Calculated properties

## bare WC(0001), ending in W versus amorphous Si3N4 with 4.3 NH2 and 4.3 NH per nm², initial uptake of MoF6 with no inhibitor, at 10 Pa precursor
transition-state theory on optB88-vdW//r²SCAN+rVV10 (no better than guessing on published processes) results
remark: r2SCAN+rVV10 missed its lab check on sticking probabilities; first steps on ideal surfaces, not a film's selectivity; one patch of a glass that a learned potential made; the limits are for a further step that takes 1 s or no time; the slab has a lower form; this approach missed its lab check on selectivity; uptake on WC(0001) may be too high
lower limit of log10 of the uptake rate on WC(0001) over that on Si3N4 at 550 °C: 1.4
upper bound on log10(r_WC(0001)/r_Si3N4) at 550 °C: 2.4